compound & space group & case & theory & remark & substitution energy [eV] \\
\hline
Y$_2$PdGa & P4/mmm & aluminum on the gallium site, 1-in-8 replacement & PET-OMat-S (machine-learned potential) & - & 0.41 \\
Na$_2$TlAs & P2$_1$/m & lithium on the sodium site (next to 4 As, 5 Na and 3 Tl), 1-in-24 replacement & AM05 & doubtful: it includes the strain energy of another functional's geometry & -0.24 \\
Tl$_2$Te$_3$ & C2/m & antimony on the tellurium site (4-fold site), 1-in-18 replacement & PBEsol & doubtful & -0.14 \\
Ti2NbSi6 & C222 & Bi substituting for Si (14-fold site), 1 in 24 & HSE06 & - & 2.25 \\
ordered BeSiP$_{1.5}$As$_{0.5}$ & C2 & tin on the silicon site, 1-in-16 replacement & vdW-DF-cx & doubtful: it includes the strain energy of another functional's geometry & 0.72 \\
ordered Mg$_{0.25}$Cd$_{0.75}$S & P$\bar{4}$m2 & chlorine on the sulfur site (next to 2 Cd and 2 Mg), 1-in-16 replacement & MS0 & doubtful: it includes the strain energy of another functional's geometry & 0.95 \\
hexagonal BaTiO$_3$ & P6$_3$/mmc & vanadium on the titanium site (site 1 of 2), 1-in-6 replacement & r2SCAN+D3(BJ) & doubtful: the cell's symmetry or starting geometry may have kept it from a lower structure & 2.40 \\
Mg$_3$Ir$_2$CuIn$_3$ & P$\bar{6}$2m & cadmium on the magnesium site, 1-in-9 replacement & r2SCAN+SOC & - & 0.74 \\
ordered Cs$_{1.5}$Rb$_{0.5}$HgSn & Pm & strontium on the rubidium site, 1-in-4 replacement & HSE06 & - & 0.20 \\
Hg$_4$Zn$_2$Se$_3$Te$_3$ & Pm & arsenic on the selenium site (site 1 of 3), 1-in-6 replacement & PET-OMat-S+D3(BJ) (machine-learned potential) & - & 1.02 \\
beta-WSi$_2$ & - & magnesium on the tungsten site, 1-in-9 replacement & optPBE-vdW & - & 1.85 \\
ordered LaIn$_{0.2}$Al$_{0.8}$ & P4/mmm & lead on the aluminum site (site 2 of 2), 1-in-16 replacement & HSE06 & - & -0.32 \\
Ca$_3$SiO$_5$ & P6$_3$mc & aluminum on the silicon site, 1-in-4 replacement & HSE06 & doubtful: it includes the strain energy of another functional's geometry & 2.85 \\
ZnSiO$_3$ ilmenite & - & tantalum on the zinc site, 1-in-8 replacement & AM05 & doubtful: it includes the strain energy of another functional's geometry & 2.71 \\
Sc$_4$In$_3$N$_7$ & Imm2 & carbon on the nitrogen site (site 3 of 7), 1-in-14 replacement & HSE06 & doubtful: it includes the strain energy of another functional's geometry & 4.06 \\
YScPt & P31m & zirconium on the yttrium site, 1-in-9 replacement & PET-OMAD-S (machine-learned potential) & - & 0.51 \\
ZnCN$_2$ & C2 & germanium on the carbon site, 1-in-8 replacement & PBEsol & - & 3.08 \\
TiCr$_2$ & Fd$\bar{3}$m & molybdenum on the chromium site, 1-in-16 replacement & r2SCAN+rVV10 & - & 0.09 \\
Sc$_2$Pd & Fd$\bar{3}$m & lutetium on the scandium site (14-fold site), 1-in-16 replacement & r2SCAN & - & 0.02 \\
Ca$_2$IrPd$_3$Ga$_4$ & C222 & aluminum on the gallium site (site 1 of 3), 1-in-12 replacement & r2SCAN & - & -0.18 \\
purple plague (AuAl2) & Fm-3m & Cd substituting for Al, 1 in 16 & TM & - & 0.78 \\
CuInSiO4 & Imma & Bi substituting for Si, 1 in 6 & SevenNet-0 (machine-learned potential) & - & 3.92 \\
ordered Ge$_{0.125}$Si$_{0.875}$ & R$\bar{3}$m & magnesium on the silicon site (next to 6 Si), 1-in-28 replacement & r2SCAN & - & 0.00 \\
CsLi$_2$H$_3$O$_3$ & P2$_1$/m & selenium on the oxygen site (site 2 of 3), 1-in-12 replacement & PBEsol & - & 2.59 \\
La3Pt4Zn4 & C2/m & Ni substituting for Zn, 1 in 12 & PBEsol & - & 0.61 \\
TiRhPdGa & I$\bar{4}$m2 & indium on the gallium site, 1-in-8 replacement & PET-MAD-S 1.6 (machine-learned potential) & - & 0.57 \\
ScI3 & - & Ti substituting for Sc in a sheet, 1 in 8 & PET-OMat-S (machine-learned potential) & - & 2.03 \\
Pd2Cu2Sn & C2/m & Zn substituting for Pd, 1 in 12 & PBEsol & - & 0.48 \\
Li$_2$MgCl$_4$ & Cmmm & zinc on the magnesium site, 1-in-4 replacement & PBEsol & - & 2.35 \\
CdIn$_4$Sb$_4$S & Cm & germanium on the antimony site (site 4 of 4), 1-in-12 replacement & r2SCAN & - & 1.10 \\
BaRh2SnAs & I4mm & P substituting for As, 1 in 5 & PBEsol & - & -0.62 \\
Sr$_2$NbN$_3$ & C2/c & hafnium on the niobium site, 1-in-4 replacement & PBEsol & - & 1.24 \\